First-principles data

The etch step (*C)3Si• + CHF3(g) → (*C)3SiF + CHF2(g) (the dangling bond taking F from CHF3) on H/4H-SiC(0001) at a coverage of one H on every surface Si site (0.98 nm² surface cell) was studied in transition-state theory on HSE06-D3(BJ)//r2SCAN+rVV10 (remark: this method missed its lab check on barriers; on the hexagonally stacked one of this polytype's two terraces; semilocal DFT tends to lower or remove radicals' barriers), where its log10 of the rate of crossing the barrier in s⁻¹ (from the gas at 1 Torr, per free site, 25 °C) equals -15.2, its log10 of the rate of crossing the barrier in s⁻¹ (from the gas at 1 Torr, per free site, 250 °C) equals -7.4, its log10 of the rate of crossing the barrier in s⁻¹ (from the gas at 1 Torr, per free site, 600 °C) equals -3.0 and its log10 of the rate constant of crossing the barrier in s⁻¹ (from the adsorbed state, 25 °C) equals -6.9.
SiCl2 adsorbed on Ni-terminated δ-Ni2Si(100) (axes b < a < c) precovered with 5.7 SiCl per nm² (surface cell area 1.05 nm²) was studied in r2SCAN+rVV10//rev-vdW-DF2 (remark: the same calculation in rev-vdW-DF2 missed its lab check on clean surfaces; the layer rearranges into a higher form than its reference, and a lower one may exist), where its adsorption energy (negative if bound) equals -2.62 eV and its change in adsorption energy from the clean surface (positive if weaker) equals 0.59 eV.
Within CCSD(T)//ωB97X-D3(BJ), gaseous VCl3(NHMe) (name: trichloro(methylamido)vanadium) (remark: not checked against measurements; a large triples correction) is found to have a vertical ionization energy of 8.37 eV, a vertical electron affinity of 2.24 eV and an adiabatic electron affinity of 2.77 eV.
A surface Hf atom (bonded to 6 O; 0.8 Å below the adsorbate-free surface's top heavy atom) beside intact adsorbed SiH4 on bare monoclinic HfO2(001) (coverage 0.95 per nm²) was studied in HSE06 ΔSCF on r2SCAN+rVV10 geometries (remark: its lab check passed, but had no case like this; the surface is metastable, as it has a lower form; at best metastable, as a reacted form is lower; a bond of the surface opens; less sure for a transition metal in a compound), where its core-level Hf 4f7/2 binding-energy shift (relative to the substrate's own line) equals 0.13 eV.
Within optB88-vdW//rev-vdW-DF2, CH2CH on Rh(100) (remark: the same calculation in rev-vdW-DF2 missed its lab check) is found to have a formation energy (against CH4(g) and H2(g)) of 1.34 eV.
Ru on Si's site in zinc-blende SiGe in F-43m (an ordered alloy, charge 0, atom: Ge with 1 Ru at 2.37 Å and 3 Si at 2.41 Å, 2.4 Å from the defect) was studied in r2SCAN ΔSCF (remark: such values missed their lab check; metastable, as the same atoms form a lower defect; one k-point can split like atoms by about 0.3 eV), where its core-level Ge 2p binding-energy shift (relative to the perfect crystal) equals -0.30 eV, its initial-state part of the Ge 2p shift (relative to the perfect crystal) equals -0.23 eV and its final-state (screening) part of the Ge 2p shift (relative to the perfect crystal) equals -0.07 eV.
Nb migration by the interstitial mechanism in Ta4N3 in I4/mmm (vacancy-ordered rock-salt structure) was studied in r²SCAN, where its Bader charge of Nb (in the lowest state) equals 1.08 e, its magnetic moment of Nb (in the lowest state) equals 0 μB, its relaxation volume (in the lowest state) equals 21.4 Å³, its shortest Nb-N distance (in the lowest state) equals 2.08 Å and its shortest Nb-Ta distance (in the lowest state) equals 2.36 Å.
Within harmonic transition-state theory on rev-vdW-DF2, the reaction Si2Cl6* → SiCl2SiCl3* + Cl* on Mo/Si-terminated tetragonal MoSi2(110) (remark: this method missed its lab check on barriers; the barrier may be too low, as DFT didn't follow the whole path; it probably has a faster way to split) is found to have a log10 of the forward rate constant in s⁻¹ (200 °C) of 11.8, a log10 of the forward rate constant in s⁻¹ (300 °C) of 11.9, a log10 of the forward rate constant in s⁻¹ (400 °C) of 12.0, a log10 of the backward rate constant in s⁻¹ (300 °C, per site at unit coverages) of 3.6 and a log10 of the reaction probability per collision from the gas (300 °C) of 0.0.
Within spin-polarized r2SCAN+rVV10 on geometries relaxed without spin, a short-circuited V(001)/PbZr0.5Ti0.5O3(001)/V(001) capacitor with a tetragonal P4mm film (17 cation planes thick, ending in PbO, ordered alloy, bcc V strained to fit the film, single domain) (remark: the same calculation in HSE06 missed its lab check; the electrode is strained by up to 5.3%; an interface reacted) is found to have an electron barrier (interface that the polarization points away from) of 0.92 eV, an electron barrier (interface that the polarization points toward) of 0.52 eV, a hole barrier (interface that the polarization points away from) of 1.89 eV and a hole barrier (interface that the polarization points toward) of 2.29 eV.
Within r²SCAN, cleavage on the (101) plane of TaAl3 in I4/mmm (D022 structure, cut between atomic planes 0.87 Å apart, with Al outermost on both sides) (remark: not checked against measurements; r2SCAN probably overstates the clean faces' magnetism) is found to have a relaxed work of separation (both faces together, in the 1×1 cell) of 4.60 J/m², a rigid work of separation (both faces together, unrelaxed) of 4.68 J/m², a peak traction (in rigid separation) of 28.5 GPa, an opening at the peak traction of 0.64 Å and a rigid work of separation per broken bond of 0.52 eV.
A Mo_Al center in w-AlN (total magnetization (μB): 0 for q = +3, 1 for q = +2) was studied in HSE, where its mass-weighted displacement ΔQ between the charge states (+3/+2) equals 1.14 amu^½ Å and its largest displacement of an atom between the charge states (+3/+2) equals 0.08 Å.
Within HSE06 on r2SCAN geometries, an O atom (bonded to 1 In and 2 Ga; 2.41 Å from the defect) at an O vacancy holding one H (charge -1; as H on metal; the missing O was bonded to 2 Ga and 1 Zn; nearest metals Ga at 1.5 Å, Ga at 1.5 Å, Zn at 2.0 Å, Zn at 3.8 Å and In at 3.8 Å) in InGaZnO4 in the amorphous phase (remark: such values missed their lab check; a learned potential made the glass; metals trap two of the electrons, and in HSE06 such forms are almost never as stable as charge +1) is found to have a quadrupole coupling C_Q of ¹⁷O of 7.24 MHz.
An F atom (bonded to Ru of the surface; one of 3 alike) of reacted ClF3 (split into Cl (on Ru) and 3 × F (on Ru)) on Ru(0001) slab with an ordered (2×2) overlayer of O adatoms in threefold hcp positions (¼ monolayer) (surface concentration Γ = 0.99 nm⁻²) was studied in PBEsol ΔSCF on r2SCAN+rVV10 geometries (remark: not checked against measurements; other products may be lower), where its core-level F 1s binding-energy shift (relative to F bonded to Cl in gaseous ClF3, a mean over 3 such atoms, after adding the adsorbate-free surface's work function) equals -5.69 eV.
A Ga atom (bonded to 5 O at 1.91 to 1.95 Å) in amorphous In-Ga-Zn-O (In:Ga:Zn = 2:3:1) (defect-free, melt-quenched sample 5) was studied in HSE06 on r2SCAN geometries (remark: such values missed their lab check; a learned potential made the glass), where its quadrupole coupling C_Q of ⁷¹Ga equals 11.5 MHz.
Within rev-vdW-DF2//r2SCAN+rVV10, SiH3(NiPr2) adsorbed on bare rutile SnO2(110) (coverage 0.78 per nm², reacted: split into SiC6H16N (on O) and H (on O), 1 Si-H bond opened) (remark: not checked against measurements; electrons probably enter the slab's conduction band, so it's sensitive to the cell and method; depends on the slab's thickness; other products may be lower) is found to have a reactive adsorption energy from the gas (negative if exothermic) of -4.02 eV.
Within HSE06 + transition-state theory with r2SCAN prefactors, interstitial H in amorphous In-Ga oxide (In:Ga = 1:5) (180-atom sample no. 1) (remark: a learned potential made the glass; the activation energy is too high, to judge by measurements) is found to have a log10 of the defect's diffusivity in cm²/s (at 100 °C, Fermi level at the conduction band minimum, with trapping at charge -1) of -20.0.